r2SCAN meta-GGA gives Ag3 Hf1 Rh1 Ti1 (P4mm, #99) (remark: doubtful: two programs disagree under PBEsol) a refractive index at 589 nm of 3.347 and a refractive index at 193 nm of 1.433. DFT (PBEsol) predicts that Ag1 As1 Cu2 S3 Se1 (Cm, #8) has a refractive index at 589 nm of 3.369, a refractive index at 193 nm of 2.277 and an extinction coefficient at 193 nm of 1.812.